According to PBEsol, the neutral aluminum vacancy (site 3 of 3) in TiRh4Al5 (space group No. 123) (40-atom cell, chemical potentials of the pure elements) has a ΔEf of 2.94 eV.
According to PBEsol, the (010) Cs2SrZn2Se4 surface (space group No. 12) (6.3 Å thick layer) has a surface energy γ of 0.50 J/m^2.
According to HSE06, Mg3Y4Ru2 (space group P2/m) has a density of states within about 0.2 eV of the Fermi energy of 0.570 states/eV per atom.
At the WC level, a gold dopant on a nickel site (next to 3 Sb) in ordered LaNiSb0.5P0.5 (space group No. 187) (1 out of 8) shows a density of states within about 0.4 eV of the Fermi energy of 0.636 states/eV per atom.
According to r2SCAN, Pt5Cu3 (space group R-3m) has a density of states within about 0.4 eV of the Fermi energy of 0.697 states/eV per atom.
According to PET-OMat-S (machine-learned potential), Y3Cu3Al2In (space group No. 38) has a formation enthalpy of -0.45 eV atom⁻¹.
At the r²SCAN+D3(BJ) level, a chlorine dopant on a sulfur site (site 5 of 7) in TaW3S7Se (space group No. 6) (1 out of 28) shows a substitutional energy of -0.27 eV.
At the r2SCAN level, Ca2PtAs2 (space group No. 12) shows a density of states within about 0.2 eV of the Fermi energy of 0.284 states/eV per atom.
According to r2SCAN, Pd3Ni7 (space group P-6m2) has a cell length a of 2.599 Å and a lattice parameter c of 20.76 Å.
At the PBEsol level, the (101) RhCu5 surface (space group No. 123) (10.0 Å thick layer) shows a surface energy γ of 1.96 J/m^2.
According to r2SCAN, a zirconium dopant on an yttrium site in YSc7 (space group No. 225) (1 out of 4) has a substitutional energy of -0.28 eV.
According to HSE06, a neutral magnesium interstitial defect in Ti6Rh7Al16 (space group No. 225) (29-atom supercell) has a density of states within about 0.4 eV of the Fermi energy of 0.344 states/eV per atom.